Computed values

| Formula | Space group | Case | Method | Remark | Result |
|---|---|---|---|---|---|
| Mg2AgZn2Hg | C2/m | +0.75% biaxial strain in the (001) plane | PBEsol | - | largest Mg–ligand distance in the first coordination shell 3.316 angstrom; strain perpendicular to the (001) plane -0.497 % |
| CdHgZn2Se4 | Amm2 | - | MVS | - | effective mass of electrons 0.14 m_0 |
| Mg$_{2}$ZnP$_{2}$ | P3m1, #156 | - | r²SCAN | - | lattice parameter along the a axis 4.010 angstrom; unit-cell edge length c 6.543 angstrom; mass per unit volume 3.207 g/cm3; avg. NN distance r$_{NN}$ 2.515 angstrom |
| PbSiN$_{2}$ | I$\bar{4}$2d, #122 | fixed CaSiN$_{2}$ cell | HSE06 | - | theoretical E$_{g}$ 0.9 eV |
| Mo$_{2}$IrNi | Pmmm, #47 | - | PET-OMAD-S (machine-learned potential) | without LO-TO splitting | highest phonon wavenumber at q = 0 (without LO–TO splitting) 234 cm⁻¹ |
| LaLuNb$_{2}$O$_{8}$ | I$\bar{4}$, #82 | - | r²SCAN+rVV10 | doubtful: the cell and its end members may not have kept one structure | ΔH$_{mix}$ relative to LaNbO$_{4}$ (I41/a) and LuNbO$_{4}$ (I41/a) 24.28 meV/atom |
| CuFe$_{2}$IO$_{6}$ | R3, #146 | - | HISS | - | theoretical E$_{g}$^dir 3.292 eV; largest atomic spin magnetic moment 4.121 μ_B |
| Cd$_{3}$Zn$_{3}$S$_{5}$Te | P3m1, #156 | - | BEEF-vdW | - | theoretical E$_{g}$ 0.0 eV |
| Rh$_{2}$PdSn | I4/mmm, #139 | - | LDA | - | volume per atom 15 A^3/atom |
| ordered Ga$_{0.25}$Sc$_{0.75}$N | R$\bar{3}$m, #166 | - | DD-RSH-CAM | - | theoretical E$_{g}$ 1.7 eV |
| MgSc$_{2}$N | R$\bar{3}$m, #166 | - | HSE06 | - | elastic-constant Debye temperature T$_{D}$ 553.4 K |
| Nb$_{3}$CrRu$_{4}$ | Im$\bar{3}$m, #229 | - | PBEsol | - | K$_{0}$ 250 GPa |
| Nb$_{2}$Ni$_{3}$RhAl$_{6}$ | I4mm, #107 | 20 GPa | r²SCAN | without LO-TO splitting | highest phonon wavenumber at q = 0 (without LO–TO splitting) 430 cm⁻¹ |
| Na$_{2}$AgBr$_{3}$ | Immm, #71 | - | PBEsol | - | lowest optical-branch frequency at the BZ center (negative for an imaginary mode) 36.27 cm⁻¹; mean high-frequency relative permittivity 3.836; n$_{∞}$ (orientational average) 1.959 |
| MgGe2S2Se | I4/mmm | - | HSE06 | - | theoretical E$_{g}$^dir 0.879 eV; median photon energy hν for optical transitions 2.965 eV |
| Zr3TiC | Pm-3m | - | LDA | - | density of states within about 0.2 eV of the Fermi energy 1.155 states/eV per atom |